Formula	Case	Functional	Remark	Result
methylated a-SiO2 (SiOCH model) with 2.8 Si-CH3 and 1.4 OH per nm²	reaction Ru(tmm)(CO)3 → Ru(tmm)(CO)2* + CO (Ru(tmm)(CO)3 = tricarbonyl(trimethylenemethane)ruthenium) at a full inhibitor layer of 1,3-diisopropylimidazol-2-ylidene (bound by IiPr + H* → C9H17N2*; 0.7 per nm²), 1.45 nm² cell	optB88-vdW//r2SCAN+rVV10	not checked against measurements; from a constrained structure, not a true saddle; one patch of a glass that a learned potential made; the slab may have a lower form	TS energy relative to separated reactants 1.80 eV; reaction barrier from the adsorbed state 2.56 eV; shift of the transition-state energy by the inhibitor, inhibited less uninhibited surface, each at its best site 0.86 eV
clean copper (111) surface	reaction AlHMe2 → AlMe2* + H* (AlHMe2 = hydridodimethylaluminium) at a full inhibitor layer of butanethiol (bound by BuSH → C4H9S* + ½ H2; 6.1 per nm²), less one molecule per cell,, 1.48 nm² cell	rev-vdW-DF2//r2SCAN+rVV10	not checked against measurements	TS energy relative to separated reactants -1.05 eV; reaction barrier from the adsorbed state 0.24 eV; final-state energy with products adsorbed, relative to reactants at infinite separation -1.35 eV
clean tungsten (110) surface	reaction [C3H5O]* + MoCl5 → Cl* + [C3H5O]MoCl4 at a full inhibitor layer of acetone (bound by acetone → C3H5O* + ½ H2; 4.7 per nm²), 1.48 nm² cell	optB88-vdW//r2SCAN+rVV10	not checked against measurements; the top may be a constrained point on the way into the layer	TS energy relative to separated reactants -0.36 eV
amorphous Al2O3 with 7.2 OH per nm²	reaction Mo(CO)6 → Mo(CO)5* + CO at a full inhibitor layer of octylphosphonic acid (bound by OctPO3H2 → OctPO3H2*; 4.5 per nm²), 1.11 nm² cell	r2SCAN+rVV10	not checked against measurements; a structure isn't fully relaxed; from a constrained structure, not a true saddle; one patch of a glass that a learned potential made; the reference layer relaxed to a lower form; the slab has a lower form	TS energy relative to separated reactants 5.98 eV; reaction barrier from the adsorbed state 6.50 eV
hydroxylated (-111) surface of monoclinic HfO2 with terminal and bridging OH coverages of 2.3 and 2.3 nm⁻², respectively	reaction O-H* + Ru(tmm)(CO)3 → O-Ru(CO)3(tmm·H)* (Ru(tmm)(CO)3 = tricarbonyl(trimethylenemethane)ruthenium), 1.31 nm² cell	optB88-vdW//r2SCAN+rVV10	r2SCAN+rVV10 missed its lab check on barriers; a lower path may exist; the reference surface relaxed to a lower form; the surface rearranged as it relaxed	TS energy relative to separated reactants 0.32 eV
clean ruthenium (0001) surface	reaction RuO4 → RuO3* + O* at a full inhibitor layer of octylphosphonic acid (bound by OctPO3H2 → PC8H18O3* + ½ H2; 5.7 per nm²), less one molecule per cell,, 1.57 nm² cell	optB88-vdW//r2SCAN+rVV10	not checked against measurements; a structure isn't fully relaxed; from a constrained structure, not a true saddle; other bonds change too; the reference layer relaxed to a lower form; the top may be a constrained point on the way into the layer	TS energy relative to separated reactants -1.04 eV; shift of the transition-state energy by the inhibitor, inhibited less uninhibited surface, each at its best site 3.52 eV
bare TiN(100)	reaction [CH3O3S]* + MoCl5 → Cl* + [CH3O3S]MoCl4* at a full inhibitor layer of methanesulfonic acid (bound by MeSO3H → CH3SO3* + ½ H2; 5.6 per nm²), less one molecule per cell,, 1.78 nm² cell	optB88-vdW//r2SCAN+rVV10	not checked against measurements; from a constrained structure, not a true saddle	TS energy relative to separated reactants 2.63 eV
bare Mo(110)	reaction [C6H12BO2]* + MoO2Cl2 → Cl* + [C6H12BO2]MoO2Cl* at a full inhibitor layer of pinacolborane (bound by HBpin → BC6H12O2* + ½ H2; 2.6 per nm²), 1.54 nm² cell	r2SCAN+rVV10	not checked against measurements; the top may be a constrained point on the way into the layer	TS energy relative to separated reactants -0.01 eV
hydrogen-passivated Si0.5Ge0.5(100)-(2×1) surface with a single H on every dimer atom	reaction MoOCl4 → MoCl4* + O*, 1.22 nm² cell	rev-vdW-DF2//r2SCAN+rVV10	r2SCAN+rVV10 missed its lab check on barriers; a higher saddle may lie on the way; one random arrangement of the alloy; other bonds change too	TS energy relative to separated reactants 0.19 eV